SiO adsorbed at the Al-terminated γ-TiAl(110) surface / detailed balance with unit sticking on rev-vdW-DF2 (remark: this method missed its lab check on binding energies; some starts fell apart, so it may be short-lived) / base-10 logarithm of the desorption rate constant in s⁻¹ at 200 °C: -15.1 / base-10 logarithm of the desorption rate constant in s⁻¹ at 300 °C: -9.6 / base-10 logarithm of the desorption rate constant in s⁻¹ at 400 °C: -5.7
gaseous CoF(NH2), name: amidofluorocobalt / binary-encounter-Bethe (BEB) theory on Hartree-Fock orbitals with an ωB97M-V threshold (remark: not checked against measurements; Hartree-Fock's electronic state may differ from DFT's) / ⟨σ_ion v⟩ for Maxwellian electrons at kT_e = 2 eV: 1.2e-16 m³/s / ⟨σ_ion v⟩ for Maxwellian electrons at kT_e = 3 eV: 9.6e-16 m³/s / ⟨σ_ion v⟩ for Maxwellian electrons at kT_e = 5 eV: 6.4e-15 m³/s / ⟨σ_ion v⟩ for Maxwellian electrons at kT_e = 10 eV: 3.6e-14 m³/s
wurtzite aluminum nitride (P6₃mc), silicon substitutional on aluminum neighboring a nitrogen monovacancy, ground-state structure at each charge state q / HSE06 (remark: not checked against measurements) / relaxation volume in charge state 0: -2.2 Å³ / formation energy sensitivity to equibiaxial tensile strain in the (001) plane for the defect with charge 0, ∂E_form/∂ε: 271 meV/% / ∂E_form/∂ε for [100] uniaxial loading with free lateral relaxation, tensile strain positive, charge 0: 96 meV/%
clean NiSi(010) (Pnma setting, b the shortest axis), surface Ni atom (bonded to 4 Si, and to Cl of the adsorbate; 0.2 Å above the adsorbate-free surface's top heavy atom) beside reacted SiHCl3 (split into Cl2HSi (on Ni and Si) and Cl (on Si)), θ = 0.89 nm⁻² / PBEsol ΔSCF on r2SCAN+rVV10 geometries (remark: its lab check passed, but had no case like this; the thin slab distorts; the surface is metastable, as it has a lower form; its calibration, in a metal, may not carry over; other products may be lower) / EB(Ni 2p3/2) (EF = 0, calibrated to one experimental line): 852.79 eV
monoclinic hafnium oxide (P2₁/c), titanium substitutional on hafnium, N↑ − N↓ equivalent to 0 μB at q = 0 and 1 μB at q = -1 / HSE06 (remark: the host also self-traps holes; such barriers missed their lab check, and real ones can be far lower) / classical h⁺ capture barrier (CCD curve crossing, q_initial = -1): 2.25 eV / Marcus hole-capture barrier, q = -1: 1.80 eV
gas-phase reaction Fe(PF3)4 → Fe(PF3)3 + PF3 / a collision-limit estimate on PBE0-D3(BJ) (remark: not checked against measurements) / log10 of an upper bound on the high-pressure rate constant in s⁻¹ at 200 °C: 3.0 / log10 of an upper bound on the high-pressure rate constant in s⁻¹ at 300 °C: 5.8 / log10 of an upper bound on the high-pressure rate constant in s⁻¹ at 400 °C: 7.8
amorphous InGaZnO4 of low density (4.75 g/cm³), O atom (bonded to 1 Ga and 2 Zn; 2.89 Å from the defect) at an O vacancy holding one H (charge -1; as H on metal; the missing O was bonded to 2 In and 1 Ga; nearest metals Ga at 1.7 Å, In at 1.9 Å, Ga at 3.3 Å, Zn at 3.6 Å and In at 3.7 Å) / r2SCAN (remark: not checked against measurements; a learned potential made the glass; it may ionize in a larger cell; metals trap two of the electrons, and in HSE06 such forms are almost never as stable as charge +1; without the cell's charged background, about 0.2 eV higher per unit of positive charge; with the core hole its sign may differ) / O 1s binding energy shift without final-state effects, relative to the O average in the defect-free film: -0.23 eV / initial-state chemical shift of the O 1s XPS binding energy from the same atom's defect-free value: -0.06 eV
bare Ru(0001), surface Ru atom (bonded to 9 Ru, and to 2 C of the adsorbate; 0.1 Å above the adsorbate-free surface's top heavy atom; one of 2 alike) beside intact adsorbed thiophene, coverage 0.99 per nm² / r2SCAN ΔSCF on r2SCAN+rVV10 geometries (remark: its lab check passed, but had no case like this; at best metastable, as a reacted form is lower) / EB(Ru 3d5/2) (EF = 0, calibrated to one experimental line): 279.71 eV / binding energy offset of the ruthenium 3d5/2 photoemission peak from the substrate's own peak: -0.29 eV / Ru 3d5/2 XPS shift due to initial-state effects, measured from the substrate's own peak: -0.33 eV / ΔBE_final(Ru 3d5/2) vs. substrate peak: 0.04 eV
gaseous GaH3(thf), name: trihydrido(tetrahydrofuran)gallium / binary-encounter-Bethe (BEB) theory on Hartree-Fock orbitals with an ωB97M-V threshold (remark: not checked against measurements) / total ionization cross section at an incident electron energy of 10 eV: 0.0331 Å² / total ionization cross section at an incident electron energy of 12 eV: 0.729 Å² / total ionization cross section at an incident electron energy of 15 eV: 2.06 Å² / total ionization cross section at an incident electron energy of 20 eV: 5.11 Å² / total ionization cross section at an incident electron energy of 30 eV: 9.89 Å² / total ionization cross section at an incident electron energy of 50 eV: 14.1 Å²
interstitial O in amorphous In-Zn oxide (In:Zn = 1:5), at a site where it rests at charge 0 as a peroxide ion, with O bonded to Zn at 1.99 Å, Zn at 2.01 Å, Zn at 2.30 Å, and O bonded to Zn at 1.96 Å, Zn at 2.05 Å, Fermi level at the conduction band minimum, against ½O2 / HISS (remark: a learned potential made the glass; not checked against measurements, and a related check on crystals missed; a single hole may be bound too weakly; one site in one model) / formation energy at charge -1: 0.58 eV
SiBr₂N(CH₃)₂(a) → N(CH₃)₂(a) + SiBr₂(a) at the Si-terminated WSi₂(112) surface, tetragonal polymorph / optB88-vdW//rev-vdW-DF2 (remark: not checked against measurements) / surface reaction energy ΔE, each adsorbate in its own cell: 0.06 eV
aqueous conversion of [Sn(C6H4O2)(H2O)2] (seesaw, singlet, ligand bound by 2 phenolic O) to [Sn(C6H4O2)(H2O)] (trigonal pyramidal, singlet, ligand bound by 2 phenolic O), balanced by liquid water; ligand, in any protonation state: catecholate / ωB97M-V/SMD//B3LYP-D4 with 12 explicit outer waters and a learned potential's vibrations (remark: not checked against measurements; unsure by about 10 kJ/mol) / standard-state Gibbs free energy change (25 °C): 14.0 kJ/mol